Computed values

Mo2C (molybdenum carbide) (Pbcn), Cr impurity, chemical potentials bounded by the elemental phases or spontaneous vacancy formation, competing compounds not considered
functional: optB86b-vdW on r²SCAN geometries
remark: the same calculation in r2SCAN missed its lab check
Mo-rich equilibrium activation enthalpy of diffusion via V_Mo, with its most stable site as the zero of energy: 5.28 eV
C-rich equilibrium activation enthalpy of diffusion via V_Mo, with its most stable site as the zero of energy: 5.00 eV

Mo3Al (Pm-3n), dissolved In, rich limits set by the pure elements or spontaneous vacancies, ignoring other compounds
functional: DFT (r2SCAN)
remark: this method missed its lab check; this route is in doubt
Mo-rich equilibrium activation enthalpy of diffusion via V_Mo, with its most stable site as the zero of energy: 7.53 eV
Al-rich equilibrium activation enthalpy of diffusion via V_Mo, with its most stable site as the zero of energy: 5.82 eV